## sinoite (Si₂ON₂), P replacing N
the study of a defect (r²SCAN, against HSE06's band edges) results
defect's formation energy in mid-gap, under the growth that favours it: 2.18 eV

## Y3CoO6 (space group Cmc21), (110) surface
r²SCAN+rVV10 results
semilocal electron affinity: 3.65 eV
semilocal ionisation energy: 4.62 eV

## SnHgTl₂Te₄ (space group I-42m)
HSE06 results
calculated least direct gap: 0.82 eV
calculated band gap with spin-orbit coupling: 0.40 eV

## SnSc₅(001) surface (space group Cmcm)
r²SCAN results
surface energy: 1.2 J/m²

## ZnAg₂GeTe₃S (space group Cm)
HSE06+D3 results
calculated least direct gap: 0.60 eV
calculated band gap with spin-orbit coupling: 0.50 eV
density: 5.96 g/cm³
energy above competing phases: 101 meV/atom

## GaSiO₃ (space group P2₁)
r²SCAN+rVV10 results
volume: 14 Å³ per atom

## ordered Mg₀.₆Hg₀.₄Se(100) surface (space group Imm2)
r²SCAN+rVV10 results
surface energy: 0.5 J/m²

## ZrBa₆O₈(100) surface (space group Fm-3m)
r²SCAN+rVV10 results
remark: from the mean of two faces 0.6 eV apart
semilocal electron affinity: 0.87 eV
semilocal ionisation energy: 3.75 eV

## MgBe2S3 (space group Cc), Li on Be's site
r²SCAN, against HSE06's band edges results
defect's deepest level, from the nearer band edge: 0.84 eV
defect's acceptor level, above the valence-band top: 0.84 eV

## ScIrO4 (space group P2/c)
r²SCAN results
volume: 11 Å³ per atom

## Ca2AuP (space group R-3m)
r²SCAN+rVV10 results
volume: 26 Å³ per atom

## KAlSb4 (space group Pnma), (001) surface
r²SCAN+rVV10 results
surface energy: 0.6 J/m²

## AlSc₂(11-20) surface (space group P6₃/mmc)
r²SCAN results
work function: 3.7 eV

## MgAg₂GeO₄ (space group Pc), neutral O vacancy, O-rich
r²SCAN results
defect formation energy: 3.1 eV

## HfCs₂O₃(100) surface (space group Cmcm)
r²SCAN+rVV10 results
surface energy: 0.5 J/m²

## TaScC(001) surface (space group Pmmn)
r²SCAN+rVV10 results
work function: 2.9 eV

## Be₇CuAg₁₆Ge₈S₃₂ (space group I-4)
r²SCAN results
remark: the magnetic order is undecided
net moment: 0.0 μB per atom

## Sr3Ga4O9 (space group P-1)
DD-r²SCANH with spin-orbit coupling results
excess of the least direct gap over the band gap by DD-r2SCANH: 0.05 eV

## PbBa₂O₄ (space group Pbam)
r²SCAN results
electronic permittivity by r2SCAN: 4.53

## RbGaSn3 (space group I4mm)
r²SCAN+rVV10 results
share of the equilibrium shape on {001}: 3.8 %

## Al₂Ag₄Ca(110) surface (space group I4/mmm)
the study of adsorption in HSE06+D4 (starting from r²SCAN's structures) results
adsorption energy of COOH by HSE06+D4: -1.53 eV
adsorption energy of COOH less that of HCOO by HSE06+D4: 1.34 eV
adsorption energy of HCOO by HSE06+D4: -2.86 eV

## Ir₃Si₂(210) surface (space group Pnma)
r²SCAN results
remark: perhaps lowered by a distortion
surface energy: 1.8 J/m²

## Ge₂N₃H (space group Cmc2₁), H vacancy
r²SCAN, against HSE06's band edges results
defect's acceptor level, above the valence-band top: 1.93 eV
defect's deepest level, from the nearer band edge: 1.93 eV

## Pb2HfZrO6 (space group R3)
r²SCAN results
volume: 14 Å³ per atom